Simulation summary

r2SCAN on r2SCAN+rVV10 geometries gives a surface O atom (bonded to 3 Hf, and to Ti of the adsorbate; 2.7 Å below the adsorbate-free surface's top heavy atom) beside intact adsorbed Ti(OMe)4 on HfO$_{2}$ (amorphous, 6.7 surface OH per nm²) (surface coverage 0.84 nm⁻²) (remark: one small patch, and a learned potential made the glass; a bond of the surface opens) a ground-state Bader charge of O of -1.32 e and a net Bader charge of the core-ionized oxygen atom, core-hole charge included of -0.81 e.